DFT results

amorphous InGaZnO₄ generated with a cooling rate of 3 K/ps, In atom (bonded to 5 O at 2.00 to 2.28 Å), non-defective cell, melt-quench realization 2 by r2SCAN with semicore states (remark: such values missed their lab check, which had only other elements; a learned potential made the glass) → quadrupole coupling C_Q of ¹¹⁵In -354 MHz
alpha-quartz SiO₂, (N_{O} + Ge_{Si}) complex, charge -1, atom: O with 1 Si at 1.60 Å and 1 Ge at 1.79 Å, 1.8 Å from the defect by PBEsol ΔSCF on r2SCAN geometries (remark: such values missed their lab check) → core-level O 1s binding-energy shift (relative to the perfect crystal) -1.73 eV
bare Cu(111), bis(cyclopentadienyl)ruthenium adsorbed on a full inhibitor layer of acetylacetone (enol) (bound by Hacac → C5H7O2* + ½ H2; 2.7 per nm²), 1.48 nm² cell, gas at 10 Pa by transition-state theory on r2SCAN+rVV10 (remark: not checked against measurements; the inhibitors move aside, over an unknown barrier; with estimated vibrations) → log10 of the equilibrium fractional coverage by the intact molecule, ignoring reactions (250 °C) -7.6
Ir adatom on bare NiAl(110) by r2SCAN+rVV10 (remark: this method missed its lab check on barriers) → hopping diffusion barrier in the easiest direction 0.709 eV
O vacancy with added NH near the interface of amorphous HfO₂ on amorphous In₃GaZn₂O₈, 0.5 Å into the a-In₃GaZn₂O₈ from interface 1 by HSE06 (remark: one site in one model; the passivant doesn't stay bonded at the defect; this method missed its lab check) → isotropic N-14 hyperfine coupling of the atom with the most spin (charge state +4) 21.5 MHz
monoclinic ZrO2 in P21/c, interstitial Mg by r2SCAN → distance from the Mg atom to its nearest neighbour, O (charge +1) 1.93 Å
clean Ru(0001), Ti atom (in Cl2Ti; bonded to 2 Cl, and to 4 Ru of the surface) of the adsorbed product of the step TiCl3* → TiCl2* + Cl* (earlier: TiCl4 dissociates at its bond to Cl), areal coverage of 0.99 per square nanometer by RPBE ΔSCF on r2SCAN+rVV10 geometries (remark: its lab check passed, but had no case like this; its calibration, in a metal, may not carry over; the product may have lower forms; less sure for a transition metal in a compound) → core-level Ti 2p3/2 binding energy (from the Fermi level, calibrated to one measured line) 454.24 eV
CaRu₂Ge₂ in I4/mmm, #139, r2SCAN-optimized geometry by r2SCAN + Boltzmann transport with a constant relaxation time (remark: this method missed its lab check on Hall coefficients for a constant mean free path; so anisotropic that a polycrystal's value can lie far from the mean) → ordinary weak-field Hall coefficient at 295 K (negative if electron-like) (field along a) -9.92 ×10⁻¹⁰ m³/C, ordinary weak-field Hall coefficient at 295 K (negative if electron-like) (field along c) 2.19 ×10⁻¹⁰ m³/C, ordinary weak-field Hall coefficient at 295 K (negative if electron-like) (averaged over directions) -5.88 ×10⁻¹⁰ m³/C
gas-phase reaction Ru(EtCp)(dmpd) + NH3 → Ru(dmpd)(NH2) + EtCpH, dmpd: 2,4-dimethylpentadienyl by r2SCAN-D4//PBE0-D3(BJ) (remark: not checked against measurements) → reaction enthalpy at 298 K 224.0 kJ/mol
ordered Sc₀.₁₂₅Al₀.₈₇₅N in Cm, #8, Clᵢ defect, ordered phase of the alloy by DD-RSH-CAM → distance from the Cl atom to its nearest neighbour, N (charge 0) 2.07 Å, distance from the Cl atom to its nearest neighbour, Al (charge -1) 2.11 Å
gas-phase dissociative ionization e⁻ + CuH(acac) → CuH⁺ + acac + 2 e⁻, acac: acetylacetonato by B2GP-PLYP-D3(BJ)//ωB97X-D3(BJ) (remark: not checked against measurements) → thermochemical threshold energy at 0 K 12.12 eV
a-GaZnO (Ga:Zn = 1:2), O atom (neighbours Ga at 1.87 Å (which has 4 O), Zn at 1.95 Å (4 O), Zn at 2.01 Å (4 O), Zn at 2.05 Å (4 O)), non-defective cell, melt-quench realization 1 by LAK ΔSCF on r2SCAN geometries (remark: not checked against measurements; a learned potential made the glass) → core-level O 1s binding-energy shift (relative to its element's mean in the defect-free film) 0.45 eV